CH$_{2}$CCH$_{2}$* on Mo(321) | detailed balance with unit sticking on rev-vdW-DF2 (remark: this method missed its lab check on binding energies) | log10 of the desorption rate constant in s⁻¹ at 200 °C -15.0 | log10 of the desorption rate constant in s⁻¹ at 300 °C -9.3 | log10 of the desorption rate constant in s⁻¹ at 400 °C -5.3
Al(C$_{2}$H$_{5}$)Cl$_{2}$* on Al-terminated θ-CuAl$_{2}$(001) | detailed balance with unit sticking on rev-vdW-DF2 (remark: this method missed its lab check on binding energies) | log10 of the desorption rate constant in s⁻¹ at 200 °C 0.1 | log10 of the desorption rate constant in s⁻¹ at 300 °C 3.0 | log10 of the desorption rate constant in s⁻¹ at 400 °C 5.1
MoCl$_{5}$ surface species on a Mo$_{5}$Si$_{3}$(110) slab with silicon termination | detailed balance with unit sticking on RPBE//rev-vdW-DF2 (remark: the same calculation in rev-vdW-DF2 missed its lab check on binding energies) | log10 of the desorption rate constant in s⁻¹ at 200 °C -0.6 | log10 of the desorption rate constant in s⁻¹ at 300 °C 2.8 | log10 of the desorption rate constant in s⁻¹ at 400 °C 5.2
N$_{2}$ adsorbed on the Al/Ir-terminated IrAl(110) surface | detailed balance with unit sticking on rev-vdW-DF2 (remark: this method missed its lab check on binding energies) | log10 of the desorption rate constant in s⁻¹ at 200 °C 9.8 | log10 of the desorption rate constant in s⁻¹ at 300 °C 10.7 | log10 of the desorption rate constant in s⁻¹ at 400 °C 11.4
CH$_{3}$CH$_{2}$CH$_{2}$CH$_{3}$* on Ru(10$\bar{1}$5) | detailed balance with unit sticking on optB88-vdW//rev-vdW-DF2 (remark: the same calculation in rev-vdW-DF2 missed its lab check on binding energies) | log10 of the desorption rate constant in s⁻¹ at 200 °C 7.6 | log10 of the desorption rate constant in s⁻¹ at 300 °C 9.1 | log10 of the desorption rate constant in s⁻¹ at 400 °C 10.1
AlH2(CH3) adsorbed on Al/Sc-terminated Al3Sc(111) | detailed balance with unit sticking on RPBE//rev-vdW-DF2 (remark: the same calculation in rev-vdW-DF2 missed its lab check on binding energies; some starts fell apart, so it may be short-lived) | log10 of the desorption rate constant in s⁻¹ at 200 °C 2.4 | log10 of the desorption rate constant in s⁻¹ at 300 °C 4.9 | log10 of the desorption rate constant in s⁻¹ at 400 °C 6.6
NO adsorbed on Si-terminated tetragonal WSi2(112) | detailed balance with unit sticking on rev-vdW-DF2 (remark: this method missed its lab check on binding energies; the surface itself rearranges) | log10 of the desorption rate constant in s⁻¹ at 200 °C -10.5 | log10 of the desorption rate constant in s⁻¹ at 300 °C -5.7 | log10 of the desorption rate constant in s⁻¹ at 400 °C -2.3
(CH$_{3}$)$_{3}$CNH$_{2}$ surface species on a Mo$_{3}$Si(110) slab with silicon termination | detailed balance with unit sticking on r2SCAN+rVV10//rev-vdW-DF2 (remark: the same calculation in rev-vdW-DF2 missed its lab check on binding energies) | log10 of the desorption rate constant in s⁻¹ at 200 °C 4.6 | log10 of the desorption rate constant in s⁻¹ at 300 °C 6.8 | log10 of the desorption rate constant in s⁻¹ at 400 °C 8.4
Ir(acac)3 adsorbed on Ir(111), acac: acetylacetonate | detailed balance with unit sticking on r2SCAN+rVV10//rev-vdW-DF2 (remark: the same calculation in rev-vdW-DF2 missed its lab check on binding energies) | log10 of the desorption rate constant in s⁻¹ at 200 °C -10.1 | log10 of the desorption rate constant in s⁻¹ at 300 °C -4.4 | log10 of the desorption rate constant in s⁻¹ at 400 °C -0.4
adsorbed Al(CH$_{3}$CH(CH$_{2}$)CH$_{3}$)2[MeC(NMe)2] on the aluminum/cobalt-terminated (110) surface of CoAl, Me-amd: N,N'-dimethylacetamidinate | detailed balance with unit sticking on rev-vdW-DF2 (remark: this method missed its lab check on binding energies; the program warned about an electronic state) | log10 of the desorption rate constant in s⁻¹ at 200 °C -0.9 | log10 of the desorption rate constant in s⁻¹ at 300 °C 3.1 | log10 of the desorption rate constant in s⁻¹ at 400 °C 5.8
CH$_{3}$CCH* on W(110) | detailed balance with unit sticking on RPBE//rev-vdW-DF2 (remark: the same calculation in rev-vdW-DF2 missed its lab check on binding energies) | log10 of the desorption rate constant in s⁻¹ at 200 °C -19.2 | log10 of the desorption rate constant in s⁻¹ at 300 °C -12.8 | log10 of the desorption rate constant in s⁻¹ at 400 °C -8.3
Ni(Me-amd)2 adsorbed on Al/Ni-terminated NiAl(110), Me-amd: N,N'-dimethylacetamidinate | detailed balance with unit sticking on r2SCAN+rVV10//rev-vdW-DF2 (remark: the same calculation in rev-vdW-DF2 missed its lab check on binding energies) | log10 of the desorption rate constant in s⁻¹ at 200 °C -14.4 | log10 of the desorption rate constant in s⁻¹ at 300 °C -8.2 | log10 of the desorption rate constant in s⁻¹ at 400 °C -3.8
AlH2(Me-amd) adsorbed on Rh(111), Me-amd: N,N'-dimethylacetamidinate | detailed balance with unit sticking on rev-vdW-DF2 (remark: this method missed its lab check on binding energies; a bond is so stretched that an adsorbate may be little more than its pieces; some starts fell apart, so it may be short-lived) | log10 of the desorption rate constant in s⁻¹ at 200 °C -21.4 | log10 of the desorption rate constant in s⁻¹ at 300 °C -14.8 | log10 of the desorption rate constant in s⁻¹ at 400 °C -10.2
Ti(N(CH3)2)4 adsorbed on Si-terminated C54-TiSi2(111) | detailed balance with unit sticking on rev-vdW-DF2 (remark: this method missed its lab check on binding energies) | log10 of the desorption rate constant in s⁻¹ at 200 °C 4.2 | log10 of the desorption rate constant in s⁻¹ at 300 °C 7.3 | log10 of the desorption rate constant in s⁻¹ at 400 °C 9.5
H2 adsorbed on Ni-terminated δ-Ni2Si(100) (axes b < a < c) | detailed balance with unit sticking on optB88-vdW//rev-vdW-DF2 (remark: the same calculation in rev-vdW-DF2 missed its lab check on binding energies) | log10 of the desorption rate constant in s⁻¹ at 200 °C 9.7 | log10 of the desorption rate constant in s⁻¹ at 300 °C 10.5 | log10 of the desorption rate constant in s⁻¹ at 400 °C 11.1
C2H2 adsorbed on Mo/Si-terminated tetragonal MoSi2(110) | detailed balance with unit sticking on optB88-vdW//rev-vdW-DF2 (remark: the same calculation in rev-vdW-DF2 missed its lab check on binding energies) | log10 of the desorption rate constant in s⁻¹ at 200 °C -14.1 | log10 of the desorption rate constant in s⁻¹ at 300 °C -8.6 | log10 of the desorption rate constant in s⁻¹ at 400 °C -4.8